According to r2SCAN+rVV10, the reaction Hf(OiPr)4 → C12H27HfO4* + H* (by C-H scission; Hf(OiPr)4 = tetraisopropoxohafnium) on pristine Mo(110) (surface cell area 1.54 nm²) has a QTAIM charge of the reacting Mo atom at the transition state of 0.22 e, a QTAIM charge of the reacting C atom at the transition state of -0.23 e and a QTAIM charge of the reacting H atom at the transition state of -0.18 e.
According to r2SCAN+rVV10, the reaction O-MoCl4* + GeH4 → O-MoHCl3* + GeH3Cl (ligand swap with a co-reactant; following O-H* + MoCl5 → O-MoCl4* + HCl; the grafted Mo is bonded to one O of the surface) on hydroxylated (101) surface of α-cristobalite SiO2, 4.9 OH nm⁻², all single silanols (1.63 nm² supercell) has a q_B(reacting Mo, TS) of 2.15 e, a q_B(reacting Cl, TS) of -0.54 e, a q_B(reacting Ge, TS) of 1.47 e and a q_B(reacting H, TS) of -0.34 e.